DFT results

Cu2Au8Sn (C2/m) / DFT (r2SCAN) / density of states at the Fermi energy 0.26 per eV per atom